Relaxed structures from a DFT study of Si on C's site near the interface of SiO2 on 4H-SiC(1-100)

They can include metastable forms and reference structures, such as a clean host or a free molecule. Learned potentials proposed many of the starting structures, and made any amorphous part.

A periodic cell (C159H8O138Si225), relaxed in HSE06:
530
Lattice="12.3112 10.0772 0 -12.3112 10.0772 0 -0.1149 0.7693 25.09" pbc="T T T"
C 4.593 7.196 0.117
Si -4.682 5.171 0.192
Si 4.53 5.279 0.164
C -4.541 7.073 0.202
C 7.771 7.075 0.168
C -7.7 7.192 0.158
C 1.494 7.186 0.239
H -9.269 10.029 0.183
H 3.038 10.034 0.181
Si -4.681 15.242 0.176
Si 4.528 15.36 0.179
C 1.5 17.261 0.242
Si 1.485 5.295 0.321
Si -1.558 15.217 0.349
Si 1.483 15.371 0.323
C -1.551 17.113 0.321
Si -1.553 5.149 0.362
C -1.561 7.038 0.372
Si 6.151 7.775 0.994
C -6.232 14.648 1.039
Si 3.032 2.786 1.127
C -3.151 4.551 1.134
Si -9.247 7.763 1.134
Si -6.141 7.766 1.057
Si 3.06 7.764 1.125
Si 9.242 7.762 1.139
C 6.17 9.664 1.147
Si -6.211 12.761 1.135
Si 6.096 12.782 1.135
Si 3.03 12.864 1.129
C -3.155 14.613 1.123
C 6.076 14.663 1.055
Si -0.01 2.65 1.168
Si -3.116 2.71 1.225
C -0.003 4.537 1.183
C 3.042 4.681 1.187
Si -3.089 7.752 1.205
Si -0.025 7.761 1.188
C -9.262 9.63 1.206
C -6.141 9.646 1.166
C -3.109 9.645 1.189
C -0.07 9.639 1.206
C 3.048 9.632 1.203
C 9.199 9.663 1.171
Si -0.012 12.727 1.17
Si -3.121 12.767 1.228
C -0.008 14.614 1.183
C 3.038 14.757 1.191
Si -0.025 17.836 1.178
C -0.072 19.716 1.201
C 1.535 2.088 2.038
Si -10.806 10.271 2.049
Si -7.713 10.278 2.028
Si 4.599 10.283 2.022
C -7.755 12.179 2.007
C 1.533 12.166 2.039
C 4.556 12.183 2.007
C -1.564 2.084 2.077
Si -4.641 10.249 2.088
Si -1.583 10.261 2.106
Si 1.505 10.273 2.05
Si 7.669 10.312 2.059
Si 10.727 10.266 2.098
C -4.674 12.134 2.051
C -1.565 12.157 2.081
C 7.636 12.193 2.051
C 6.12 7.117 2.766
Si -6.198 5.219 2.878
Si -3.125 5.213 2.92
Si 6.118 5.209 2.859
C -6.157 7.115 2.856
C -0.022 7.101 2.945
C 3.055 7.141 2.916
Si -3.129 15.283 2.905
C -3.061 17.186 2.872
C -0.017 17.181 2.941
C 3.061 17.216 2.92
Si -0.022 5.202 2.953
Si 3.052 5.254 2.95
C -3.098 7.107 2.954
Si -0.026 15.281 2.953
Si 3.048 15.33 2.953
Si 7.664 7.829 3.555
Si -1.564 2.708 3.838
Si 1.519 2.708 3.82
C -4.663 4.598 3.803
C -1.578 4.594 3.82
C 1.518 4.598 3.845
C 4.594 4.606 3.806
Si -7.701 7.749 3.784
Si -4.643 7.73 3.815
Si -1.559 7.729 3.84
Si 1.513 7.748 3.826
Si 4.606 7.753 3.777
C -10.806 9.636 3.827
C -7.713 9.636 3.807
C -4.638 9.616 3.849
C 1.504 9.636 3.828
C 4.6 9.642 3.806
C 7.674 9.692 3.803
Si -4.656 12.734 3.804
Si -7.734 12.786 3.8
Si -1.568 12.78 3.841
Si 1.516 12.785 3.821
Si 4.573 12.791 3.799
Si 7.655 12.789 3.826
C -4.663 14.6 3.756
C -1.584 14.673 3.821
C 1.514 14.675 3.846
C 4.589 14.68 3.808
Si -1.555 17.81 3.834
Si 1.523 17.825 3.825
C -1.569 9.615 3.859
C 10.741 9.622 3.856
Si -0.024 0.187 4.727
C -0.025 2.085 4.714
Si -3.102 10.246 4.736
Si -9.257 10.26 4.702
Si -6.185 10.251 4.709
Si -0.028 10.26 4.727
Si 3.05 10.264 4.703
Si 6.123 10.276 4.705
Si 9.214 10.27 4.732
C -6.198 12.141 4.69
C -3.106 12.139 4.718
C -9.262 12.158 4.702
C -0.027 12.159 4.715
C 3.048 12.161 4.703
C 6.114 12.167 4.69
C 9.205 12.166 4.717
Si -4.65 5.226 5.587
Si -1.573 5.226 5.598
Si 1.505 5.228 5.619
Si 4.584 5.221 5.59
C -7.7 7.123 5.572
C -4.641 7.116 5.591
C -1.572 7.114 5.611
C 1.483 7.121 5.608
C 4.521 7.124 5.576
Si 7.674 7.126 5.586
Si -4.649 15.038 5.585
Si -1.565 15.296 5.606
Si 1.512 15.305 5.62
Si 4.593 15.306 5.585
C -1.481 17.193 5.615
C 1.545 17.198 5.607
Si -3.097 2.711 6.494
Si -0.027 2.718 6.486
C -3.105 4.598 6.483
C -0.041 4.602 6.499
C 3.048 4.592 6.499
Si -9.233 7.739 6.483
Si -6.172 7.741 6.475
Si -3.106 7.739 6.492
Si -0.045 7.739 6.505
Si 3.01 7.745 6.487
C -9.26 9.625 6.48
C -6.178 9.625 6.483
C -3.095 9.625 6.508
C -0.031 9.625 6.5
C 3.037 9.638 6.485
C 6.093 9.704 6.504
C 9.258 9.705 6.529
Si -6.207 12.732 6.471
Si -3.078 12.734 6.506
Si -9.269 12.778 6.475
Si -0.032 12.78 6.489
Si 3.038 12.793 6.473
Si 6.123 12.786 6.461
C -6.228 14.596 6.486
C -3.066 14.599 6.504
C -0.034 14.669 6.503
C 3.055 14.68 6.496
C 6.122 14.672 6.466
Si 0.024 17.822 6.508
C -0.016 19.715 6.504
Si 5.92 7.842 6.595
Si -2.884 17.919 6.616
C -7.738 12.127 7.337
C 4.576 12.184 7.335
C -1.545 2.118 7.406
C 1.499 2.081 7.36
Si -7.724 10.245 7.36
Si -10.793 10.265 7.379
Si -4.638 10.252 7.375
Si -1.554 10.251 7.403
Si 1.5 10.265 7.379
Si 4.561 10.303 7.372
Si 7.674 10.276 7.378
Si 10.784 10.311 7.415
C -4.646 12.14 7.354
C -1.543 12.139 7.408
C 1.498 12.158 7.361
C 7.665 12.166 7.353
C -6.164 7.116 8.245
Si -6.199 15.295 8.234
Si 6.124 15.303 8.234
Si -3.102 5.229 8.263
Si -0.052 5.228 8.284
Si 3.049 5.222 8.285
C -3.101 7.12 8.269
C -0.044 7.12 8.291
C 3.048 7.119 8.278
C 6.1 7.117 8.308
Si -3.09 15.299 8.264
Si -0.043 15.303 8.286
Si 3.057 15.302 8.284
C -3.053 17.199 8.334
C -0.022 17.198 8.297
C 3.07 17.195 8.272
Si 1.488 2.699 9.129
C -4.654 4.597 9.096
Si -7.684 7.729 9.146
C -7.712 9.61 9.126
C -4.629 9.629 9.146
C 4.585 9.622 9.129
C 7.682 9.635 9.143
Si -7.722 12.777 9.081
Si -4.647 12.785 9.116
Si 1.487 12.776 9.129
Si 4.59 12.793 9.085
Si 7.665 12.789 9.12
C -4.654 14.678 9.089
Si -1.554 2.725 9.192
C -1.585 4.612 9.215
C 1.485 4.588 9.152
C 4.601 4.59 9.171
Si -4.635 7.746 9.152
Si -1.584 7.745 9.189
Si 1.502 7.744 9.159
Si 4.591 7.734 9.187
Si 7.676 7.75 9.154
C -10.804 9.631 9.159
C -1.555 9.632 9.182
C 1.497 9.631 9.159
C 10.77 9.645 9.185
Si -1.554 12.785 9.189
C -1.575 14.678 9.217
C 1.494 14.666 9.153
C 4.61 14.678 9.171
Si -1.548 17.828 9.23
Si 1.526 17.822 9.16
C -9.26 12.122 9.913
C 3.051 12.126 9.913
Si -9.247 10.226 10.012
Si 3.053 10.231 10.016
Si -6.18 10.264 9.99
Si -3.095 10.274 10.045
Si 6.126 10.266 9.99
Si 9.222 10.277 10.045
C -6.201 12.147 9.952
C 6.109 12.149 9.952
C -3.115 12.158 10.016
C 9.198 12.16 10.016
C -0.011 2.101 10.112
Si -0.025 10.27 10.089
C -0.012 12.174 10.113
Si -0.013 20.352 10.094
Si -4.663 5.235 10.841
Si -4.663 15.315 10.838
Si 1.476 5.236 10.918
C -7.641 7.114 10.931
C -4.63 7.134 10.935
C 1.51 7.127 10.935
C 7.681 7.136 10.939
Si 1.486 15.313 10.919
C 1.525 17.204 10.937
Si 4.641 5.22 10.983
Si -1.597 5.259 11.02
C 4.648 7.114 10.96
C -1.605 7.151 10.996
Si -1.589 15.334 11.025
Si 4.651 15.299 10.98
C -1.583 17.229 11.025
Si -9.277 12.777 11.607
Si 3.035 12.778 11.608
C 3.027 4.587 11.742
Si -6.243 12.755 11.702
Si 6.069 12.753 11.704
C 3.037 14.664 11.74
C -3.193 4.565 11.779
Si 3.095 7.697 11.791
Si -6.134 7.808 11.829
Si -0.036 7.762 11.812
Si 6.172 7.806 11.833
C -9.233 9.569 11.794
C 3.069 9.57 11.796
C -6.171 9.681 11.756
C -3.09 9.699 11.834
C 6.138 9.68 11.755
C 9.224 9.698 11.835
Si -3.102 12.765 11.786
Si 9.21 12.763 11.787
C -6.104 14.627 11.845
C -3.192 14.644 11.778
C 6.209 14.625 11.849
Si -0.016 17.84 11.828
Si 3.116 17.773 11.776
Si -0.012 2.754 11.925
C -0.05 4.649 11.927
Si -3.14 7.822 11.871
C -0.021 9.627 11.886
Si -0.011 12.831 11.926
C -0.041 14.727 11.931
Si -3.135 17.898 11.877
C -0.012 19.705 11.89
Si -7.716 10.283 12.645
Si 4.591 10.28 12.644
C -7.795 12.173 12.582
C -4.707 12.202 12.627
C 4.516 12.169 12.582
C 7.604 12.2 12.626
C -1.576 2.089 12.709
C 1.616 2.053 12.653
Si -10.736 10.226 12.691
Si 1.567 10.226 12.691
Si -4.662 10.336 12.664
Si 7.649 10.334 12.662
C 1.616 12.13 12.653
C -1.577 12.167 12.709
Si -1.551 10.295 12.79
Si 10.764 10.295 12.791
O -3.617 4.942 13.132
O -3.619 15.022 13.13
O 3.25 6.923 13.242
O 3.286 16.997 13.226
O -0.079 7.1 13.311
O -0.045 17.18 13.327
Si 2.973 5.33 13.448
Si 2.993 15.408 13.444
O -5.926 7.509 13.456
O 6.382 7.51 13.46
O -3.343 7.571 13.501
Si -5.159 14.524 13.507
Si 7.155 14.522 13.509
O -3.343 17.649 13.507
Si 0.071 5.505 13.614
Si 0.092 15.582 13.62
H -1.647 2.479 13.733
H -1.649 12.557 13.733
O 2.125 2.525 13.933
O 2.126 12.602 13.932
O -4.997 12.914 13.864
O 7.316 12.911 13.864
H 4.633 9.83 14.05
H -7.673 9.835 14.051
Si -8.547 12.858 14.116
Si 3.766 12.854 14.116
O 1.549 5.233 14.191
O -10.575 9.724 14.222
O -4.702 9.732 14.178
O 1.728 9.722 14.221
O 7.608 9.733 14.178
O 1.572 15.314 14.191
O 3.993 4.405 14.317
Si -4.656 8.105 14.328
Si 7.654 8.107 14.33
O 4.007 14.477 14.313
O -1.491 9.836 14.363
O 10.824 9.836 14.364
O -5.672 5.117 14.846
O -0.933 5.094 14.807
O -5.688 15.196 14.84
O -0.915 15.169 14.81
O -8.11 12.166 15.481
O 4.199 12.162 15.482
O 2.792 7.749 15.746
Si 1.764 9.008 15.666
O 2.795 17.825 15.741
Si 1.767 19.085 15.665
O -4.656 7.831 15.92
O 7.652 7.833 15.921
Si -1.125 9.421 15.89
Si -1.124 19.496 15.892
O 0.238 8.538 15.96
O 0.241 18.617 15.961
O -1.287 3.098 16.447
Si -0.972 4.683 16.37
O -7.231 6.414 16.444
Si -0.965 14.763 16.374
Si -6.203 15.243 16.366
Si 6.111 15.241 16.368
O 5.078 6.416 16.455
O -1.287 13.18 16.457
O -2.353 8.681 16.602
O -2.353 18.752 16.598
O 2.291 10.104 16.748
Si -8.316 7.532 16.822
Si 3.99 7.532 16.829
O -10.016 10.101 16.751
O -0.803 10.703 16.797
O 11.503 10.699 16.804
Si -8.106 12.919 16.914
Si 4.205 12.917 16.914
O -6.823 13.871 16.955
O 5.489 13.868 16.951
O 2.958 3.85 17.103
O 0.454 4.925 17.135
O -2.178 5.446 17.105
O -7.675 9.028 17.079
O 4.63 9.027 17.088
O 2.96 13.928 17.103
O 0.459 15.005 17.143
O -2.172 15.533 17.101
O -4.881 5.271 17.242
Si -3.804 8.356 17.234
Si 8.508 8.357 17.232
O -4.874 15.347 17.226
Si -0.616 2.04 17.468
Si -0.612 12.117 17.471
O 0.934 2.422 17.709
Si -8.704 10.151 17.711
Si 3.599 10.152 17.714
O 0.937 12.5 17.712
Si 1.534 3.922 17.837
Si 1.538 13.999 17.842
O -8.114 11.647 17.921
O 4.194 11.647 17.923
Si -3.516 5.533 18.008
O -4.531 9.638 17.963
O 7.782 9.643 17.956
Si -3.513 15.611 18
O 3.258 7.112 18.216
O 3.271 17.188 18.211
O -3.639 7.142 18.329
O -3.643 17.219 18.328
O -1.277 2.163 18.928
O -1.272 12.226 18.932
O -3.443 14.443 19.139
O -3.444 4.371 19.152
O -9.097 9.6 19.184
O 3.198 9.603 19.185
O 1.804 4.328 19.374
O 1.811 14.4 19.379
Si -8.962 8.021 19.549
Si -4.299 10.206 19.499
Si 8.018 10.211 19.491
Si 3.338 8.026 19.552
O -2.729 9.796 19.635
O 9.591 9.803 19.616
O -4.432 11.866 19.776
O 7.882 11.869 19.778
O -7.488 7.769 20.147
O 4.818 7.779 20.139
Si -3.767 13.33 20.305
Si 8.546 13.332 20.314
O -0.6 18.258 20.342
O -0.611 8.181 20.352
Si -1.038 2.178 20.528
O 2.086 7.63 20.465
O -5.304 9.319 20.469
O 7.013 9.321 20.457
Si -1.039 12.253 20.533
O 2.094 17.701 20.453
Si -1.633 19.465 20.732
Si -1.642 9.386 20.752
Si 1.201 4.349 20.872
Si 1.204 14.424 20.875
O 0.183 3.104 21.019
O 0.401 5.755 21.05
O 11.531 10.737 21.037
O 0.184 13.18 21.021
O 0.405 15.832 21.048
O -2.417 2.8 21.091
Si 0.617 7.362 21.067
Si -6.202 8.071 21.069
Si 6.108 8.078 21.057
O -0.789 10.737 21.052
O -2.42 12.882 21.086
Si 0.626 17.438 21.06
O -5.375 6.684 21.25
O 6.928 6.687 21.242
O -4.546 14.263 21.419
O 7.775 14.263 21.437
O 2.425 4.147 21.948
O 9.685 8.97 21.925
O -2.628 8.971 21.953
O 2.428 14.227 21.953
Si -4.517 15.726 22.15
Si -4.514 5.649 22.169
O -3.071 16.493 22.327
O -3.075 6.425 22.361
O -6.826 8.348 22.527
O 5.483 8.37 22.511
O 0.624 7.904 22.575
O 0.647 17.984 22.566
Si -2.917 17.954 23.042
Si -2.935 7.889 23.077
O -9.37 8.983 23.13
O 2.923 8.998 23.104
Si 2.736 4.507 23.495
Si 2.738 14.588 23.5
Si 1.403 8.801 23.647
Si -7.833 8.933 23.62
Si 4.46 8.948 23.593
O -4.998 5.471 23.719
O -11.544 10.305 23.697
O 0.762 10.309 23.698
O -7.336 10.492 23.746
O 4.966 10.508 23.733
O -4.992 15.546 23.702
Si 1.413 18.874 23.65
O 4.088 5.412 23.752
O 4.087 15.498 23.763
O 1.457 5.423 23.915
O -4.306 8.238 23.919
O 8.028 8.234 23.888
O -1.814 10.942 23.908
O 10.498 10.949 23.898
O -4.659 10.973 23.878
O 7.649 10.995 23.865
O 1.455 15.499 23.917
H -1.615 5.5 24.042
H -1.616 15.553 24.033
O -1.626 18.165 24.005
O -1.663 8.116 24.059
Si 6.168 11.211 24.549
Si -0.326 1.039 24.575
O 2.854 3.265 24.573
Si -0.329 11.117 24.581
Si -6.134 11.19 24.565
Si -3.236 11.279 24.616
Si 9.075 11.3 24.601
O 2.856 13.344 24.575
O -6.355 12.796 24.749
O 5.954 12.817 24.746
O -0.091 2.655 24.78
O -0.093 12.732 24.783
O -3.22 12.898 24.819
O 9.094 12.918 24.815
